Crystal & Space group & Case & Method & Remark & Result \\
\hline
rutile TiO2 with 2 Al for Ti and 2 Cl for O in 8 formula units & - & lowest arrangement found, stress-free, space group Cm, the ideal rutile cell's axes a ≤ b, single domain at 0 K and fixed strain & r²SCAN+rVV10 with PBEsol's Born charges and ε∞ & this method missed its lab check; the cell is polar, so this may be a frozen ferroelectric's response; undoped rutile TiO2 comes out much too soft & smallest principal component of the static permittivity tensor 18.5; intermediate principal value of the static permittivity tensor 33.2; largest eigenvalue of the static dielectric tensor 42.9 \\
atomic Cl adsorbed on β-Si3N4(0001) with 6.0 F and 6.0 NH per nm² & - & 0.67 adsorbates per nm² & r²SCAN+rVV10 & not checked against measurements; the gap nearly closes, so it's sensitive to the cell and method & adsorbate binding energy E_b (more negative = stronger binding) -0.45 eV; adsorption energy referenced to half a gas-phase Cl2 molecule 0.86 eV \\
surface decomposition of SiH2F2* to SiH2F* + F* on the Si termination of Mo3Si(110) & - & - & harmonic transition-state theory on RPBE//rev-vdW-DF2 & - & 200 °C forward rate constant, log10(k/s⁻¹) 5.2; 300 °C forward rate constant, log10(k/s⁻¹) 6.5; 400 °C forward rate constant, log10(k/s⁻¹) 7.5; common logarithm of the rate constant of the back reaction in s⁻¹ per site, at 300 °C and unit coverages 9.4; log10 of the reactive sticking coefficient at 300 °C -3.3 \\
non-polar orthorhombic (Pbcn) HfO2 with In on 6.25% of the cation sites and compensating vacancies on 1.56% of the O sites & - & stress-free, one quasi-random Hf30In2O63 cell & DFT-PBEsol & not checked against measurements & shortest cell edge in the pseudocubic setting 4.920 angstrom; intermediate pseudo-cubic cell parameter 5.207 angstrom; largest of the three pseudocubic cell lengths 5.701 angstrom \\
a-SiO2 slab carrying 1.4 free OH per nm² of surface & - & etch step (*O)3Si(OH) + HF(g) + HF(g) → (*O)3SiF + HF(g) + H2O(g) (HF replacing OH, with a second HF as the proton's relay), Si center with Si-O distances of 1.62, 1.64, 1.64 and 1.66 Å before reaction, 1.62 Å bond cleaved, 1.45 nm² simulation cell & rev-vdW-DF2//r²SCAN+rVV10 & r2SCAN+rVV10 missed its lab check on barriers; one patch of a glass that a learned potential made; one site of one small amorphous model; other bonds change too; the surface is metastable, as it has a lower form & E(TS) − E(adsorbed reactants) 0.59 eV; energy of the transition state with respect to the infinitely separated reactants -0.33 eV; reverse barrier from the adsorbed products 0.78 eV; ΔE_overall (maximum of later-state minus earlier-state energy, incl. desorption) 0.73 eV \\
cubic diamond (carbon) & - & substitutional Se atom, in the q = +2 charge state & HSE06 (partly with r²SCAN force constants) + T-matrix & not checked against measurements; from a small supercell, whose images affect the defect strongly & ν_res for phonon scattering 9.0 THz \\
alpha-phase Al2O3 with a clean exposed (0001) plane & - & ordered monolayer of the carboxylic acid C3H6O2 (R-COOH → RCOO* + H*, R = ethyl, H* on a surface anion), Γ = 2.56 molecules nm⁻², 1/cell & r²SCAN+rVV10 on rev-vdW-DF2 geometries & this kind of calculation missed its lab check; such changes were mostly too negative & ΔWF upon coating (vacuum-level offset, band bending not included) -0.46 eV \\
Cl–Cr pair (neutral atoms, isolated) & - & head-on impact, CM-frame energies, lowest electronic state obtained & scalar-relativistic ωB97M-V & not checked against measurements & apsis of the collision at 1 eV 1.633 angstrom; apsis of the collision at 3 eV 1.565 angstrom; apsis of the collision at 10 eV 1.409 angstrom; apsis of the collision at 30 eV 1.188 angstrom; apsis of the collision at 100 eV 0.914 angstrom; apsis of the collision at 300 eV 0.699 angstrom \\
α-MoSi2 & I4/mmm & (001) top surface, current along [100], single crystal with fully diffuse surfaces & r²SCAN + a Boltzmann size-effect model & not checked against measurements; its bulk resistivity comes from a calculation that missed its lab check & resistivity of a 5 nm wide square wire at 295 K 105 uOhm cm; resistivity of a 10 nm wide square wire at 295 K 64.3 uOhm cm; resistivity of a 20 nm wide square wire at 295 K 42.1 uOhm cm \\
3C-SiC (F-43m) with Bi on 3.7% of the C sites (1.8×10²¹ cm⁻³) & - & periodic array of neutral dopants, at the undoped r2SCAN lattice, no spin-orbit coupling & LAK on r²SCAN geometries & not checked against measurements & Fermi level relative to the conduction band minimum 0.568 eV \\
amorphous Ga2O3 & - & Ga atom (neighbours O at 1.84, 1.89 and 1.90 Å; H at 1.56 Å; nearest metal Ga at 3.03 Å; 1.56 Å from the defect) at an O vacancy holding one H (charge +1; as H on metal; the missing O was bonded to 3 Ga; nearest metals Ga at 1.9 Å, Ga at 2.2 Å, Ga at 2.3 Å, Ga at 3.3 Å and Ga at 3.7 Å) & HSE06 on r²SCAN geometries & such values missed their lab check; a learned potential made the glass & nuclear quadrupole coupling constant C_Q of ⁷¹Ga 25.5 MHz; asymmetry parameter η of the electric field gradient tensor 0.77 \\
amorphous InGaZnO4 with a low mass density of 4.75 g cm⁻³ & - & O atom (bonded to 1 In, 1 Ga and 2 Zn at 1.89 to 2.41 Å), non-defective cell, melt-quench realization 6 & DFT (r2SCAN) & such values missed their lab check; a learned potential made the glass & oxygen-17 quadrupolar coupling C_Q -2.87 MHz; asymmetry parameter η of the electric field gradient tensor 0.32 \\
the reaction Me-amd* + NH3* → HMe-amd* + NH2* on Rh(111) & - & HMe-amd: N,N'-dimethylacetamidine, Me-amd: N,N'-dimethylacetamidinate & r²SCAN+rVV10//rev-vdW-DF2 & not checked against measurements; the slab's lower magnetic state isn't used & energy change of the surface reaction, each species adsorbed on its own 0.12 eV \\
CsCl-type YMg & - & - & r²SCAN + Boltzmann transport with electron-phonon scattering & this method missed its lab check on Hall coefficients for a constant mean free path; may not be converged & ordinary R_H (295 K, B → 0) -0.092 ×10⁻¹⁰ m³/C; μ_Hall (T = 295 K, e-ph scattering only) 0.30 cm²/(V s) \\
calcium-doped tetragonal HfO2 (space group P42/nmc) with Ca on 3.12% of its cation sites and compensating vacancies on 1.56% of its O sites & - & epitaxially strained to the (001) plane of the polar phase at -1% biaxial strain, in its own lowest-energy orientation, single Hf31CaO63 SQS & DFT (LDA) & not checked against measurements & mean electronic dielectric constant 5.15 \\
an extra Y atom in amorphous Si4O5N2 & - & mean over cells' lowest sites & HSE06 on r²SCAN geometries & not checked against measurements; a learned potential made the glass & (+3/+1) charge transition level above the VBM 1.53 eV \\
amorphous Ga-Zn-O with Ga:Zn = 5:1 & - & O atom (bonded to 2 Ga and 1 Zn at 1.85 to 2.08 Å), non-defective cell, melt-quench realization 2 & r²SCAN with semicore states & such values missed their lab check; a learned potential made the glass & oxygen-17 quadrupolar coupling C_Q 5.59 MHz \\
gas-phase ion-pair formation e⁻ + SiMeEt → SiMe⁺ + C2H5⁻ + e⁻ & - & - & r²SCAN-D4//ωB97X-D3(BJ) & not checked against measurements & thermodynamic threshold energy at 0 K 10.32 eV \\
amorphous In-Zn-O with In:Zn = 5:1 & - & O atom (bonded to 3 In and 1 Zn; 3.82 Å from the defect) at interstitial H (charge -1; as a hydroxyl; nearest metals Zn at 2.1 Å, In at 2.5 Å, In at 2.5 Å, In at 2.6 Å and In at 3.2 Å) & DFT (r2SCAN) & not checked against measurements; a learned potential made the glass; it may ionize in a larger cell; metals trap two of the electrons, and in HSE06 such forms are almost never as stable as charge +1; without the cell's charged background, about 0.2 eV higher per unit of positive charge; with the core hole its sign may differ & initial-state O 1s core-level binding energy shift relative to the O average in the defect-free film -0.82 eV; initial-state oxygen 1s core-electron binding energy minus that of the same atom without the defect 0.04 eV \\
elemental ruthenium & #194 & interstitial H-H pair, supercell, N_sites = 96 & RPBE on rescaled r²SCAN geometries & not checked against measurements & binding energy E_b in the most energetically favorable arrangement identified (positive values indicate attraction) 0.006 eV \\
*RhF5 + *AlH3F → *RhHF5 + *AlH2F on the mixed Al/Rh-terminated RhAl(110) surface & - & - & harmonic transition-state theory on rev-vdW-DF2 & this method missed its lab check on barriers; only an estimate, as no saddle converged; further bonds break past the saddle & log10 of the forward rate constant in s⁻¹ at 200 °C, per site at unit coverages -3.0; log10 of the forward rate constant in s⁻¹ at 300 °C, per site at unit coverages -0.4; log10 of the forward rate constant in s⁻¹ at 400 °C, per site at unit coverages 1.5 \\
near-interface H interstitial in HfO2/Si(001) & - & 0.6 Å into the Si from interface 1, the upper (001) face of Si against HfO2, bonded to 1 O at charge +1, bonded to 1 Hf + 1 Si at charge -1 & TASK & one site in one model; shallow levels aren't counted; its depth differs with its charge & Fermi-level-independent charge state within the band gap of Si 1 e \\
amorphous HfO2 with 6.7 OH per nm² & - & reaction Hf(NEtMe)4 → HfC12H32N4(H)* (in which the surface's O-H bond parts, with what it took from the surface in brackets; Hf(NEtMe)4 = tetrakis(ethylmethylamido)hafnium) at a full inhibitor layer of trimethoxy(propyl)silane (bound by Si(nPr)(OMe)3 + H* → SiC5H13O2* + CH4O; 2.5 per nm²), less one molecule per cell,, 1.19 nm² cell, gas at 10 Pa & transition-state theory on r²SCAN+rVV10 & not checked against measurements; crowded by its periodic images; one patch of a glass that a learned potential made; the product can fall back, so it assumes a further step that takes 1 s; with estimated vibrations & log10 of the net rate per site in s⁻¹ at 150 °C, ignoring competing reactions -10.5; log10 of the net rate per site in s⁻¹ at 250 °C, ignoring competing reactions -12.4; log10 of the net rate per site in s⁻¹ at 350 °C, ignoring competing reactions -13.6 \\
product adduct of the vapor-phase abstraction step TaBr5 + CH3 → TaBr4 + CH3Br & - & calculated as a doublet & PW6B95-D3(BJ)//ωB97X-D3(BJ) & not checked against measurements; strong spin-orbit coupling is left out & ΔH(298 K) relative to separated reactants -54.6 kJ mol⁻¹ \\
amorphous organosilicate dielectric (SiCOH) averaging 0.67 methyl groups per silicon atom (simulated as Si27C18O45H54) & - & reaction Si-O + H2 → Si-H + H-O of one molecule with one Si-O bond, at the transition state for one 1.64 Å bond selected for low TS energy, attacked Si coordinated to 3 O and 1 C, leaving O to 2 Si at 127° to that bond & r²SCAN+rVV10 & the glass is a bond-switching model & imaginary normal-mode frequency with the remainder of the glass matrix immobilized 894 cm-1; interatomic distance from the attacked Si center to the leaving-group O 1.87 angstrom; separation between the Si under attack and the incoming molecule's attacking H 1.70 angstrom; distance between the attacking H of the molecule and the transferred H 1.21 angstrom; internuclear distance r from the migrating H to the leaving-group O 1.09 angstrom \\
a 5-layer stack of BN in Ab Bc Ab Bc Ca stacking & - & sites lettered from the bottom, anions in capitals & optB86b-vdW & not checked against measurements & fixed lattice constant (a = a_monolayer) 2.510 angstrom; per-interface interlayer cohesive energy 25.54 meV/Å²; electrostatic potential of the top vacuum region relative to the bottom one 285.0 mV; out-of-plane dipole moment per unit area P_2D (positive upward) 2.523 pC/m \\
substrate-free Hf0.5Zr0.5O2 film 6 cation layers thick, cut parallel to the (001) plane of the tetragonal P42/nmc crystal & - & planes indexed in a 3.6 × 3.6 × 5.2 Å lattice, alternating hafnium and zirconium planes, NH replacing oxygen at 2 site(s) per 26 Å² on each face & r²SCAN+rVV10 & not checked against measurements & bulk energy of the parent phase with respect to monoclinic P21/c bulk 94.5 meV per cation \\
amorphous In-Ga oxide (In:Ga = 1:2) & - & O vacancy (charge +1; the missing O was bonded to 3 Ga; nearest metals Ga at 2.0 Å, Ga at 2.1 Å, Ga at 2.4 Å, Ga at 2.8 Å and Ga at 3.3 Å) & hybrid DFT (HSE06) & not checked against measurements; a learned potential made the glass & energy above the average of the two neighbouring charge states (positive values indicate a form that is never stable) 1.18 eV \\
reactant complex of the gas-phase protolysis MoOCl4 + HN(CH3)2 → MoO(N(CH3)2)Cl3 + HCl & - & in the singlet electronic state & PW6B95-D3(BJ)//ωB97X-D3(BJ) & not checked against measurements & ΔH(298 K) relative to separated reactants -94.2 kJ mol⁻¹ \\
gaseous WOCl4(thf) & - & thf: tetrahydrofuran & PBE0-D3(BJ) & - & shortest centre–ligand W–O bond length 1.666 angstrom; longest center-to-ligand W-O distance 2.365 angstrom; distance from the central W to the ligand Cl atom 2.306 angstrom; intrinsic atomic orbital charge on the central W 1.55 e; q_Bader(W), central atom 2.74 e \\
molybdenum monophosphide & #187 & vacancy-assisted Ru migration, substituting for Mo, as a complex with a vacant Mo site & PBEsol on r²SCAN geometries & the same calculation in r2SCAN missed its lab check; a structure wasn't relaxed in its final electronic state; a saddle isn't fully relaxed & activation energy of diffusion at a fixed vacancy concentration 3.91 eV \\
gaseous In(CF3)2 & - & name: bis(trifluoromethyl)indium & ωB97M-V//ωB97X-D3(BJ) & - & energy of the relaxed cation relative to the cation at the neutral geometry -1.15 eV; change in anion energy upon geometry optimization from the neutral structure -0.61 eV \\